{"compound": "Mg2SnSiN4", "space_group": "I-42m", "method": "r2SCAN-L", "hole effective mass (harmonic mean over directions) [mₑ]": 1.452}
{"compound": "Ca2MgH6", "space_group": "P-3m1", "method": "LDA", "hole effective mass (harmonic mean over directions) [mₑ]": 0.354}
{"compound": "Zn4Se3Te", "space_group": "I-42m", "method": "PBEsol", "hole effective mass (harmonic mean over directions) [mₑ]": 0.205, "modulus of rigidity (Hill average) [GPa]": 27.41, "modulus of elasticity (Hill average) [GPa]": 71.48, "stiffness matrix element C11 [GPa]": 83.90, "stiffness matrix element C12 [GPa]": 49.19, "stiffness matrix element C13 [GPa]": 49.29}
{"compound": "Cd2Mg5S7", "space_group": "R3m", "method": "mTASK", "hole effective mass (harmonic mean over directions) [mₑ]": 0.699}
{"compound": "BaCdCO3F2", "space_group": "P6_3/m", "method": "r2SCAN+D4", "hole effective mass (harmonic mean over directions) [mₑ]": 2.447}
{"compound": "BiSbGeO5", "space_group": "Cm", "method": "r²SCAN", "hole effective mass (harmonic mean over directions) [mₑ]": 3.380, "ω_max(Γ) of the simulation cell [1/cm]": 896.0, "mixing enthalpy with respect to Cmc21 Bi2GeO5 and Cmc21 Sb2GeO5 [meV atom⁻¹]": 5.783}
{"compound": "K4SiCN4", "space_group": "C2/m", "method": "r²SCAN", "remark": "doubtful", "hole effective mass (harmonic mean over directions) [mₑ]": 3.839}
{"compound": "SrSnP2O8", "space_group": "C2/m", "method": "r²SCAN", "remark": "doubtful", "hole effective mass (harmonic mean over directions) [mₑ]": 2.057}
{"compound": "HgCd2ZnTe4", "space_group": "I-4", "method": "r²SCAN", "hole effective mass (harmonic mean over directions) [mₑ]": 0.165}
{"compound": "KNbO2", "space_group": "R3m", "method": "vdW-DF-cx", "hole effective mass (harmonic mean over directions) [mₑ]": 0.553}
{"compound": "InGaAlP2As", "space_group": "Cm", "method": "vdW-DF3-opt1", "hole effective mass (harmonic mean over directions) [mₑ]": 0.160}
{"compound": "Rb2GeCl5Br", "space_group": "I4mm", "method": "PBEsol", "remark": "doubtful", "hole effective mass (harmonic mean over directions) [mₑ]": 1.224}
{"compound": "Cs2LaBiS4", "space_group": "P2/m", "method": "r2SCAN+D4", "hole effective mass (harmonic mean over directions) [mₑ]": 0.619}
{"compound": "CdGeTeO6", "space_group": "P312", "method": "r2SCAN+rVV10", "hole effective mass (harmonic mean over directions) [mₑ]": 1.137}
{"compound": "strontium scandate", "space_group": "Ama2", "method": "r2SCAN+rVV10", "hole effective mass (harmonic mean over directions) [mₑ]": 4.364}
{"compound": "MgNi2O3", "space_group": "C2/m", "method": "r²SCAN", "remark": "doubtful", "hole effective mass (harmonic mean over directions) [mₑ]": 2.339}
{"compound": "Mg2Zn3O5", "space_group": "I-4m2", "method": "PBEsol", "hole effective mass (harmonic mean over directions) [mₑ]": 0.908, "modulus of rigidity (Hill average) [GPa]": 41.57, "modulus of elasticity (Hill average) [GPa]": 113.1, "stiffness matrix element C11 [GPa]": 214.3, "stiffness matrix element C12 [GPa]": 72.41}
{"compound": "Na2AuCoO4", "space_group": "Cm", "method": "PBEsol", "remark": "doubtful: it relaxed to a cell whose proportions differ from the given one's by over 8%", "hole effective mass (harmonic mean over directions) [mₑ]": 4.228, "modulus of rigidity (Hill average) [GPa]": 18.41, "modulus of elasticity (Hill average) [GPa]": 48.94, "largest on-site spin moment [μ_B]": 1.453, "Hill-averaged Poisson ratio": 0.329, "polycrystalline longitudinal elastic wave velocity v_l [km s⁻¹]": 3.647}
{"compound": "MgPbPAs", "space_group": "I2_12_12_1", "method": "TASK", "hole effective mass (harmonic mean over directions) [mₑ]": 0.267}
{"compound": "Rb6H4IBr", "space_group": "C2/m", "method": "HSE06", "remark": "doubtful", "hole effective mass (harmonic mean over directions) [mₑ]": 2.667}
{"compound": "Ag2CaGeCl6", "space_group": "R3", "method": "LDA", "hole effective mass (harmonic mean over directions) [mₑ]": 1.353}
{"compound": "KGaSe2", "space_group": "I4/mcm", "method": "r²SCAN", "hole effective mass (harmonic mean over directions) [mₑ]": 0.785}
{"compound": "Ba2Ag2SeTeCl2", "space_group": "P4mm", "method": "MN12-L", "hole effective mass (harmonic mean over directions) [mₑ]": 0.630}
{"compound": "CdAu2F8", "space_group": "C2/m", "method": "r2SCAN+rVV10+SOC", "remark": "doubtful", "hole effective mass (harmonic mean over directions) [mₑ]": 3.776}